Calculated properties

Task: estimate the PBEsol on HSE06 geometries result for an O vacancy with 2 La in place of 2 Hf beside it (charge +2; 1.0 Å into the monoclinic HfO2 from the interface; nearest its centre are La at 1.7 Å, La at 1.8 Å and O at 2.1 Å) in a stack of monoclinic HfO2(001) film on an amorphous SiO2 substrate (remark: atoms' shifts narrowly missed their lab check; one small model of the interface).
Answer: initial-state contribution to the defect-induced O 1s binding-energy shift of an atom 2.1 Å from the defect's center 0.55 eV, initial-state contribution to the defect-induced O 1s binding-energy shift of an atom 2.5 Å from the defect's center 0.71 eV, initial-state contribution to the defect-induced O 1s binding-energy shift of an atom 2.6 Å from the defect's center 0.39 eV, initial-state O 1s core-level shift (CLS) in binding energy due to the defect for a single atom at 2.8 Å from its centre (3rd highest in value of 3 inequivalent sites there) 0.29 eV, initial-state O 1s core-level shift (CLS) in binding energy due to the defect for a single atom at 2.8 Å from its centre (2nd highest in value of 3 inequivalent sites there) 0.75 eV and defect-induced ΔEB(O 1s) (initial state, one atom 2.8 Å from the defect center, highest of 3 distinct values there) 1.33 eV